PBEsol predicts that Ca2CuAuGa (Cm) has a density of states N(E) averaged over approximately EF ± 0.4 eV of 0.505 states/eV per atom, an ω_max(Γ) of the simulation cell of 210.5 1/cm and a ΔE_mix vs. Immm Ca2Cu2Ga and Immm Ca2Au2Ga of -19.24 meV/atom.
PBEsol predicts that HfAsBi (P4/nmm) (remark: doubtful) has a density of states N(E) averaged over approximately EF ± 0.4 eV of 0.239 states/eV per atom.